Calculated properties

According to r2SCAN shifted to the HSE06 gap, BaHfH6 (P2/c) has an onset of direct absorption at 1 per μm of 3.78 eV, a theoretical onset above band gap of 0.17 eV, an onset of direct absorption at 10 per μm of 4.03 eV, a direct absorption at 589 nm of 0.00 per μm and an efficiency of an ideal solar cell 0.5 μm thick by direct absorption of 0.3 %.
According to r2SCAN meta-GGA, Dy2Mo3Si4 (P21/c) has a nearest neighbours (Si–Si) of 2.51 Å, a nearest neighbours (Mo–Si) of 2.52 Å and a nearest neighbours (Dy–Si) of 2.80 Å.
According to r2SCAN meta-GGA, tetragonal Ga4V2Sc (#139) has a shear modulus of 82.7 GPa, a Young's modulus of 198 GPa, a Poisson ratio of 0.20, a density of 6.45 g/cm³, a hydrostatic bulk modulus of 109 GPa and a universal anisotropy index of 0.33.
According to r2SCAN+rVV10, orthorhombic Sr3Sb2O (#63) has a shear modulus of 24.7 GPa, a Young's modulus of 62.0 GPa, a Poisson ratio of 0.25, a density of 4.94 g/cm³, a hydrostatic bulk modulus of 41.0 GPa and a universal anisotropy index of 0.34.
According to r2SCAN+rVV10, hexagonal Bi3Pd3Sr (#176) has a states at the Fermi level per eV per atom of its element (Sr 4d) of 0.34, a states at the Fermi level per eV per atom of its element (Pd 4d) of 0.28, a states at the Fermi level per eV per atom of its element (Bi 6s) of 0.049 and a states at the Fermi level per eV per atom of its element (Bi 6p) of 0.75.
At the r2SCAN meta-GGA level, monoclinic Bi2CaO5 (#14) shows a distance to the next valence band of 0.00 eV.
According to r2SCAN meta-GGA, orthorhombic P4ON6 (#58) has a theoretical band gap of 5.12 eV.
According to r2SCAN shifted to the HSE06 gap, monoclinic K2RbCs3F6 (#12) has an onset of direct absorption at 1 per μm of 7.79 eV, a theoretical onset above band gap of 0.20 eV, an onset of direct absorption at 10 per μm of 8.49 eV, a direct absorption at 589 nm of 0.00 per μm and an efficiency of an ideal solar cell 0.5 μm thick by direct absorption of 0.0 %.
According to r2SCAN+U, monoclinic NaMn3H2P3O12 (#15) has a theoretical least direct gap of 3.91 eV.
At the r2SCAN meta-GGA level, tetragonal Sn3AlPd4Sr2 (#115) shows an electrons per atom (filled shells, Sn 5p) of 3.0 and a band centre from the Fermi level (filled shells, Sn 5p) of -2.71 eV.
According to r2SCAN+rVV10, triclinic C13H11BrN2O (#2) has a gap slope with pressure of -122 meV/GPa, a theoretical gap slope with log volume of 1.30 eV, a theoretical least direct gap slope with log volume of -0.06 eV and a hydrostatic bulk modulus of 10.6 GPa.
At the r2SCAN meta-GGA level, Pd7Ag (Fm-3m) (remark: metallic, and in good metals electrons carry most of the heat) shows a bulk over shear modulus of 3.14, a longitudinal sound speed of 4.57 km/s, a transverse sound speed of 2.16 km/s, a mean sound speed of 2.43 km/s, a Debye temperature of 292 K and a minimum lattice thermal conductivity of 0.80 W/(m K).
At the r2SCAN+rVV10 level, rhombohedral GaPb2NaBr6 (#146) shows a distance to the next valence band of 0.74 eV.
At the r2SCAN meta-GGA level, monoclinic Ta4Zr2C3P3 (#15) shows an electrons per atom (filled shells, Zr 4d) of 3.1, an electrons per atom (filled shells, Ta 5d) of 3.9, an electrons per atom (filled shells, C 2p) of 3.3, a band centre from the Fermi level (filled shells, C 2p) of -4.61 eV, an electrons per atom (filled shells, P 3p) of 3.7 and a band centre from the Fermi level (filled shells, P 3p) of -4.13 eV.
At the r2SCAN meta-GGA level, orthorhombic In2RuCe (#63) shows an absorption of a small sphere in water (400 to 700 nm) of 14 μm²/μm³ and an absorption of a small sphere in water (700 to 1350 nm) of 4.9 μm²/μm³.
According to r2SCAN meta-GGA, hexagonal SnGaV4C2 (#187) has a net moment of 0.00 μB per atom.